Simulation summary

IrNi2Cr [Pmmn]; DFT-r2SCAN; enthalpy of formation -0.04 eV/atom
bromine [Cmcm], nonmagnetic calculation; r2SCAN+rVV10; enthalpy of formation -0.01 eV/atom